First-principles data

crystal & symmetry & method & result \\
\hline
Mn2FeNbO6 (manganese iron niobium oxide) & R3 & r2SCAN+U and HSE06 & stiffness coefficient c15 0.7 GPa \\
TlV5S8 (thallium vanadium sulfide) & Cm & r2SCAN and HSE06 & stiffness coefficient c11 115 GPa; stiffness coefficient c12 34.8 GPa; stiffness coefficient c13 39.5 GPa; stiffness coefficient c22 145 GPa; stiffness coefficient c23 40.9 GPa; stiffness coefficient c33 115 GPa \\